Simulation summary

- a-Si3N4 surface bearing 4.3 NH2 groups and 4.3 NH groups per nm², reaction Ru(tmm)(CO)3 → Ru(tmm)(CO)2* + CO (Ru(tmm)(CO)3 = tricarbonyl(trimethylenemethane)ruthenium) at a full inhibitor layer of butylamine (bound by BuNH2 → C4H11N*; 1.7 per nm²), 1.16 nm² cell: optB88-vdW//r²SCAN+rVV10 (remark: not checked against measurements; an unconfirmed saddle; its edge-sharing tetrahedra may be unusually reactive; one patch of a glass that a learned potential made; the reference layer relaxed to a lower form; the slab has a lower form) ΔE‡ relative to the separated reactants 0.85 eV, transition-state energy relative to the adsorbed state 1.82 eV, ΔE_TS, inhibited minus uninhibited surface, each at its best site 0.14 eV
- OH-terminated amorphous SiO2 (4.1 OH nm⁻²), reaction Ru(PhEt)(Et-chd) → Ru(PhEt)* + Et-chd (Ru(PhEt)(Et-chd) = (1-ethyl-1,4-cyclohexadiene)(ethylbenzene)ruthenium) at a full inhibitor layer of butylphosphonic acid (bound by BuPO3H2 + OH* → PC4H10O3* + H2O; 3.4 per nm²), less one molecule per cell,, 1.45 nm² cell: HSE06-D3(BJ)//r²SCAN+rVV10 (remark: not checked against measurements; from a constrained structure, not a true saddle; one patch of a glass that a learned potential made; the constraint may raise the top; the slab has a lower form; the true top may be higher) ΔE‡ relative to the separated reactants 2.19 eV, transition-state energy relative to the adsorbed state 3.26 eV, ΔE_TS, inhibited minus uninhibited surface, each at its best site 1.83 eV
- OH-terminated amorphous Al2O3 (7.2 OH nm⁻²), reaction O-H* + MoO2Br2 → O-MoO2Br* + HBr, 1.11 nm² cell: r²SCAN+rVV10 (remark: this method missed its lab check on barriers; one patch of a glass that a learned potential made; other bonds change too; the slab has a lower form) ΔE‡ relative to the separated reactants -1.02 eV
- bare TiN(100), reaction Ru(EtCp)(dmpd) → Ru(EtCp)* + dmpd* (Ru(EtCp)(dmpd) = (2,4-dimethylpentadienyl)(ethylcyclopentadienyl)ruthenium) at a full inhibitor layer of ethanol (bound by EtOH → C2H5O* + ½ H2; 6.7 per nm²), less one molecule per cell,, 1.78 nm² cell: r²SCAN+rVV10 (remark: not checked against measurements; from a constrained structure, not a true saddle) ΔE‡ relative to the separated reactants 5.41 eV, transition-state energy relative to the adsorbed state 6.13 eV, ΔE_TS, inhibited minus uninhibited surface, each at its best site 5.33 eV
- borophosphosilicate glass with three B and two P to 14 Si (modelled as Si28B6P4O75), reaction P-O + NH3 → P-NH2 + H-O of one molecule with one P-O bond, at one 1.58 Å bond picked for a low transition state and for a low product, with the attacked P bonded to 4 O, and the leaving O to 1 P and 1 Si at an angle of 122° to the bond: rev-vdW-DF2 on r²SCAN+rVV10 geometries (remark: barely checked against measurements; the glass is a bond-switching model; probably about 0.2 eV too low, to judge by coupled cluster on molecules) saddle-point energy (isolated molecule + pristine glass taken as zero) 0.79 eV
- bare (111) face of copper, reaction Hf(NMe2)4 → C8H23HfN4* + H* (by C-H scission; Hf(NMe2)4 = tetrakis(dimethylamido)hafnium) at a full inhibitor layer of pyridine (bound by pyridine → C5H4N* + ½ H2; 4.7 per nm²), less one molecule per cell,, 1.48 nm² cell: r²SCAN+rVV10 (remark: not checked against measurements; from a constrained structure, not a true saddle) ΔE‡ relative to the separated reactants 0.41 eV, transition-state energy relative to the adsorbed state 1.39 eV
- bare Mo(110), reaction acetone → C3H5O* + H* (by C-H scission), 1.12 nm² cell: r²SCAN+rVV10 (remark: this method missed its lab check on barriers) ΔE‡ relative to the separated reactants -1.74 eV
- bare (110) face of tungsten, reaction C5H14NSi* + NH3 → SiMe3(NMe2) + NH2* at a full inhibitor layer of (dimethylamino)trimethylsilane (bound by SiMe3(NMe2) → SiC5H14N* + ½ H2; 2.0 per nm²), 1.48 nm² cell: RPBE//r²SCAN+rVV10 (remark: r2SCAN+rVV10 missed its lab check on layers' densities and losses) ΔE‡ relative to the separated reactants 1.59 eV, energy of the adsorbed products relative to the separated reactants -0.42 eV, ΔE_rxn (separated reactants → separated products) -1.41 eV, by-product desorption energy -0.99 eV